Ti16NbRu15 (space group Fm-3m)
functional: DFT-r2SCAN
formation energy: -0.77 eV/atom

Pr₂Pb₂O₇ pyrochlore
functional: DFT-r2SCAN
formation energy: -2.27 eV/atom

triclinic Ga₂Si₂O₇ (space group P1̄, #2), no spin
functional: DFT-HSE06
formation energy: -2.45 eV/atom

monoclinic ZrTh₃Li₈Te₁₂ (space group P2, #3)
functional: DFT-r2SCAN
formation energy: -1.26 eV/atom

AgCu2AsS4 (space group I-42m)
functional: DFT-HSE06
formation energy: -0.26 eV/atom

orthorhombic BiSeO₃Cl (space group Pnma, #62)
functional: r2SCAN+rVV10
formation energy: -1.14 eV/atom

Mg2HgZnTe4 (space group I-42m)
functional: r2SCAN+rVV10
formation energy: -0.68 eV/atom

rhombohedral ZrCeAs₂ (space group R3̄m, #166)
functional: DFT-r2SCAN
formation energy: -1.52 eV/atom

LaHfTaO6 (space group P212121)
functional: DFT-r2SCAN
formation energy: -3.61 eV/atom

ilmenite-type TiMgO₃
functional: DFT-r2SCAN
formation energy: -3.24 eV/atom
experiment: formation enthalpy = -1573 kJ/mol (geikielite, rhombohedral, 298 K)

orthorhombic SnHgAg₂S₄ (space group Pmn2₁, #31)
functional: r2SCAN+rVV10
formation energy: -0.29 eV/atom

orthorhombic Ba₃SiO (space group Cmcm, #63)
functional: r2SCAN+rVV10
formation energy: -1.35 eV/atom

orthorhombic NiMgSiO₄ (space group Imma, #74)
functional: r2SCAN+U
formation energy: -2.59 eV/atom

triclinic InSb₃O₁₄P₂ (space group P1, #1)
functional: r2SCAN+rVV10
formation energy: -1.84 eV/atom

Sc2TiO5 (space group Cmcm), no spin
functional: DFT-r2SCAN
formation energy: -3.66 eV/atom

orthorhombic NbLaO₄ (space group Cmc2₁, #36)
functional: DFT-r2SCAN
formation energy: -3.39 eV/atom